First-principles data

Compound & Space group & System & Functional & Result \\
\hline
tetragonal manganese distannide (MnSn$_2$) & I4/mcm & - & PBEsol+DMFT & maximum dynamically screened moment of a d shell in the paramagnetic state 3.030 Bohr magnetons; highest instantaneous on-site magnetic moment of the d electrons 3.307 Bohr magnetons \\
monoclinic K$_6$Cd$_3$O & C2/m & - & HSE03 & near-Fermi-level density of states (DOS, window half-width ≈ 0.2 eV) 0.466 states/eV per atom \\
InGaAlSb3 & Cm & - & HSE06 & computed E$_g$ 0.7 eV \\
tetragonal Ta$_3$Cu & P4/mmm & - & PBEsol & atomic volume 16 Å^3/atom \\
monoclinic Na$_2$HgSiS$_3$Se & Cm & - & r²SCAN & formation energy from the elements -0.9 eV/atom \\
rhombohedral Cd$_4$ZnS$_4$Se & R3m & +2.4% biaxial strain in the (0001) plane & r²SCAN & atomic volume 26 Å^3/atom \\
rhombohedral SnCd$_3$SSe$_3$ & R3m & at 1.5 GPa & r²SCAN & volumetric strain -2.097 % \\
tetragonal ZrNi$_2$Cu & P4/mmm & - & MACE-MPA-0 (machine-learned potential) & c$_{44}$ 55.81 GPa; Voigt-Reuss-Hill Poisson ratio ν$_{VRH}$ 0.353; polycrystalline longitudinal elastic wave velocity v$_l$ 5.168 km/s; v$_t$ (polycrystal) 2.466 km/s; Debye characteristic temperature from elastic data 342.1 K \\